DFT results

When orthorhombic Zr3SiO8 (space group Pmmm) is calculated with SevenNet-l3i5 (machine-learned potential), the enthalpy of formation is -2.81 eV/atom.